Computed values

crystal; symmetry; system; theory; remark; result
orthorhombic platinum monogermanide(100) surface; -; t_film = 8.7 Å; rSCAN; -; work function Φ 5.0 eV
Eu2Pt2Al5Ga; Amm2; -; PBEsol; -; "theoretical density 7.688 g cm⁻³; mean distance to the closest neighbouring atom 2.609 angstrom; a-axis lattice constant 5.994 angstrom; unit-cell edge length b 5.992 angstrom; unit-cell parameter c 10.81 angstrom; mean separation ⟨d⟩ between gallium and its 4 closest neighbors 2.618 angstrom"
sodium nitrite; Imm2; neutral sodium-site vacancy, 32 atoms per supercell, pure elements as reference; PBE+D3(BJ); doubtful: it includes the strain energy of another functional's geometry; formation energy E_f 4.2 eV
3R-MoSSe; R3m; chlorine incorporated on the selenium sublattice, with 25% chlorine; PBE+D3(BJ); -; "a-axis lattice constant 3.187 angstrom; unit-cell parameter c 18.46 angstrom; average of the 3 shortest interatomic distances from the doping site 2.495 angstrom; change in cell volume per atom -1.426 %"